Simulation summary

compound, symmetry, functional, result
orthorhombic NbCu3Se2S2, "Cmm2, no. 35", r2SCAN, elastic constant (C11) 82.4 GPa; elastic constant (C12) 32.5 GPa; elastic constant (C13) 16.1 GPa; elastic constant (C22) 71.1 GPa; elastic constant (C23) 15.5 GPa; elastic constant (C33) 90.8 GPa
tetragonal Ag2SrO2, "I41/amd, no. 141", r2SCAN, energy of formation -1.3 eV per atom